IrRu4Sc6 (space group Imm2, no. 44) was studied in r2SCAN, where its electronic DOS in a window of about ±0.4 eV centered on the Fermi energy equals 0.585 states/eV per atom, its VRH shear modulus G equals 42.05 GPa, its E_VRH equals 113.7 GPa, its excess enthalpy over a mechanical mixture of Immm Sc6Ir5 and Immm Sc6Ru5 equals 1.688 meV/atom, its Poisson's ratio ν_H in the Hill approximation equals 0.352 and its polycrystalline longitudinal sound velocity equals 4.987 km s⁻¹.